DFT results

compound & space group & method & remark & energy of mixing ΔE$_{mix}$ (reference states: SiSb$_2$O$_7$ and SiAs$_2$O$_7$, both in space group P63/m) [meV atom⁻¹] \\
\hline
Si$_2$Sb$_3$AsO$_{14}$ & P3, #143 & PBE & doubtful: the cell and its end members may not have kept one structure & 8.472 \\